## gas-phase negative ion formation via e⁻ + SnH₂I₂ → SnHI₂ + H⁻
B2GP-PLYP-D3(BJ)//ωB97X-D3(BJ) results
remark: not checked against measurements
0 K thermochemical threshold energy: 2.28 eV

## F-atom loss on electron ionization of gaseous AsFCl₂ (products: AsCl₂⁺ + F + 2 e⁻)
PBE0-D3(BJ)//ωB97X-D3(BJ) results
remark: not checked against measurements
0 K thermochemical threshold energy: 13.05 eV

## gas-phase dissociative electron attachment e⁻ + In(CH2Ph)Cl2 → InCl2⁻ + CH2Ph
ωB97M-V//ωB97X-D3(BJ) results
remark: not checked against measurements
0 K thermochemical threshold energy: -1.13 eV

## gas-phase dissociative ionization e⁻ + GaMe2(OCH2CF3) → GaMe(OCH2CF3) + CH3⁺ + 2 e⁻
ωB97M-V//ωB97X-D3(BJ) results
remark: not checked against measurements
0 K thermochemical threshold energy: 12.98 eV

## gas-phase dissociative ionization e⁻ + SiCl2(NHMe2) → SiCl(NHMe2)⁺ + Cl + 2 e⁻
PBE0-D3(BJ)//ωB97X-D3(BJ) results
remark: not checked against measurements
0 K thermochemical threshold energy: 10.41 eV

## gas-phase dissociative ionization e⁻ + GaCl3(OMe2) → GaCl3 + Me2O⁺ + 2 e⁻
r²SCAN-D4//ωB97X-D3(BJ) results
remark: not checked against measurements
0 K thermochemical threshold energy: 10.51 eV

## the gas-phase dissociative electron attachment e⁻ + TiFCl → TiCl + F⁻
CCSD(T)//ωB97X-D3(BJ) results
remark: not checked against measurements
0 K thermochemical threshold energy: 3.21 eV

## the gas-phase dissociative electron attachment e⁻ + Sb(NH2)2 → Sb(NH2)⁻ + NH2
PBE0-D3(BJ)//ωB97X-D3(BJ) results
remark: not checked against measurements
0 K thermochemical threshold energy: 1.64 eV

## gas-phase ion-pair formation e⁻ + SiHMe2Cl → SiHMeCl⁺ + CH3⁻ + e⁻
PBE0-D3(BJ)//ωB97X-D3(BJ) results
remark: not checked against measurements
0 K thermochemical threshold energy: 11.17 eV

## gas-phase ion-pair formation e⁻ + AlCl3(NHMe2) → AlCl2(NHMe2)⁺ + Cl⁻ + e⁻
ωB97M-V//ωB97X-D3(BJ) results
remark: not checked against measurements
0 K thermochemical threshold energy: 7.65 eV

## O-atom loss on electron ionization of gaseous RuO₂Br (products: RuOBr⁺ + O + 2 e⁻)
r²SCAN-D4//ωB97X-D3(BJ) results
remark: not checked against measurements; a ground state's spin is unsure
0 K thermochemical threshold energy: 14.58 eV

## gas-phase dissociative ionization e⁻ + Ga(EtCp)Me2 → Ga(EtCp)Me + CH3⁺ + 2 e⁻
PBE0-D3(BJ)//ωB97X-D3(BJ) results
remark: not checked against measurements
0 K thermochemical threshold energy: 13.05 eV

## H-atom loss on electron ionization of gaseous GeH₃(NiPr₂) (products: GeH₂(NiPr₂)⁺ + H + 2 e⁻)
B2GP-PLYP-D3(BJ)//ωB97X-D3(BJ) results
remark: not checked against measurements
0 K thermochemical threshold energy: 9.32 eV

## dipolar dissociation (DD) channel e⁻ + GeOBr → O⁻ + [GeBr]⁺ + e⁻ (gas phase)
PBE0-D3(BJ)//ωB97X-D3(BJ) results
remark: not checked against measurements
0 K thermochemical threshold energy: 9.98 eV

## the gas-phase dissociative ionization e⁻ + AgF2 → AgF + F⁺ + 2 e⁻
PBE0-D3(BJ)//ωB97X-D3(BJ) results
remark: not checked against measurements
0 K thermochemical threshold energy: 19.48 eV

## H-atom loss on electron ionization of gaseous SnH₂(OH)₂ (products: SnH(OH)₂⁺ + H + 2 e⁻)
B2GP-PLYP-D3(BJ)//ωB97X-D3(BJ) results
remark: not checked against measurements
0 K thermochemical threshold energy: 10.64 eV

## the gas-phase dissociative ionization e⁻ + CuCp2 → CuCp + Cp⁺ + 2 e⁻
B2GP-PLYP-D3(BJ)//ωB97X-D3(BJ) results
remark: not checked against measurements
0 K thermochemical threshold energy: 9.64 eV

## the gas-phase dissociative ionization e⁻ + Si(iPr)F2 → SiF2⁺ + iPr + 2 e⁻
PBE0-D3(BJ)//ωB97X-D3(BJ) results
remark: not checked against measurements
0 K thermochemical threshold energy: 12.19 eV

## gas-phase dissociative ionization e⁻ + MeCpH → MeCp + H⁺ + 2 e⁻, parent molecule: 1-methylcyclopentadiene
PBE0-D3(BJ)//ωB97X-D3(BJ) results
0 K thermochemical threshold energy: 16.89 eV

## gas-phase dissociative electron attachment e⁻ + TiCl2(OEt) → TiCl(OEt)⁻ + Cl
CCSD(T)//ωB97X-D3(BJ) results
remark: not checked against measurements
0 K thermochemical threshold energy: 3.89 eV

## the gas-phase dissociative ionization e⁻ + SiFCl2 → SiFCl + Cl⁺ + 2 e⁻
PBE0-D3(BJ)//ωB97X-D3(BJ) results
remark: not checked against measurements
0 K thermochemical threshold energy: 15.88 eV

## gas-phase dissociative electron attachment e⁻ + GaHMeCl → GaHMe + Cl⁻
B2GP-PLYP-D3(BJ)//ωB97X-D3(BJ) results
remark: not checked against measurements
0 K thermochemical threshold energy: 1.12 eV

## Zn–Cl bond cleavage on electron attachment to gas-phase ZnCl giving Cl⁻ and neutral Zn
ωB97M-V//ωB97X-D3(BJ) results
remark: not checked against measurements
0 K thermochemical threshold energy: -1.47 eV

## gas-phase dissociative ionization e⁻ + TiCpBr3 → TiCpBr2⁺ + Br + 2 e⁻
r²SCAN-D4//ωB97X-D3(BJ) results
remark: not checked against measurements
0 K thermochemical threshold energy: 10.66 eV